{"formula": "LuInGa₂O₆", "sg": "P-1, no. 2", "xc": "r2SCAN", "effective hole mass mh* along the direction of largest mass [m_0]": 14.98, "separation ΔE between the top valence band and the next lower band at the hole band edge [eV]": 0.12, "smallest vertical gap to the next band up among states near the conduction band edge [eV]": 3.12, "closest approach in energy of the top valence band to the next lower band around the VBM [eV]": 0.01, "abs(Ec↑ − Ec↓) [eV]": 0.00, "absolute VBM offset between spin channels [eV]": 0.00}